alpha-Al2O3 [R-3c], complex of chlorine substituting for oxygen and an aluminum-site vacancy, charge -2, atom: Cl with 3 Al at 2.17 to 2.31 Å and 7 O at 2.69 to 2.78 Å, part of the defect by PBEsol ΔSCF on r2SCAN geometries (remark: such values missed their lab check, which had only other elements) -> core-level Cl 2p binding-energy shift (relative to Cl on O's site at charge +1) -2.42 eV